Computed values

- hydrogenated amorphous SiCN with 21 atomic percent hydrogen (simulated as Si₄₆N₃₂C₂₆H₂₈), one Kr atom, at one cell's bottleneck, in a ring of 10 Si, 7 C and 3 N atoms, centred 1.73 Å from the nearest atom of the undisturbed glass, closest contact Kr to H 2.34 Å: r²SCAN+rVV10 (remark: not checked against measurements; the glass is a bond-switching model; counted from a lower form of the glass) ETS − E_min for diffusion (TS: highest point of the easiest path through the glass, min: lowest-energy site) 1.40 eV
- amorphous HfAl₂O₅ network, one Kr atom: r²SCAN on r²SCAN+rVV10 geometries (remark: not checked against measurements; a learned potential made the glass; in some cells one of the path's saddles is unconfirmed, so the barrier may be too low, or a lower path may be missing, or counted from a lower form of the glass) median of ETS − E_min for diffusion over 5 cells (TS: highest point of the easiest path through the glass, min: lowest-energy site) 4.25 eV
- amorphous ZnSnO₃ network, one Ne atom: r²SCAN+rVV10 (remark: not checked against measurements; a learned potential made the glass; in some cells the energy may include a settling of the glass, or a lower site may be missing, or the gas only turns or shifts at the saddle) median of ETS − E_min for diffusion over 3 cells (TS: highest point of the easiest path through the glass, min: lowest-energy site) 1.57 eV, diffusion barrier including zero-point energy, from the lowest-energy site to the top of the easiest path through the glass (median over 3 cells) 1.58 eV
- amorphous Al₃O₃N network, one triplet O2 molecule, at the migration bottleneck of one glass model, centred 1.4 Å from the nearest atom before gas insertion, tightest contact 2.03 Å from guest O to host Al: PBE0-D3(BJ) on r²SCAN+rVV10 geometries (remark: not checked against measurements; a learned potential made the glass; bonds of the glass change; the search can miss sites where the gas takes an electron or reacts; for the intact gas, which may also react with the glass; the gas reacts beyond the saddle; the gas is partly an ion, which semilocal DFT favours; some of the gas's spin passes to the glass; another electronic state may be lower) ETS − E_min for diffusion (TS: highest point of the easiest path through the glass, min: lowest-energy site) 3.10 eV